DFT results

RPBE run on Mo6IrCu (P4/mmm), neutral iridium-on-molybdenum antisite (Ir_{Mo}) (next to 4 Cu and 8 Mo), 32-atom supercell, referenced to the pure elements (remark: doubtful: it includes the strain energy of another functional's geometry) finished: formation energy = -0.80 eV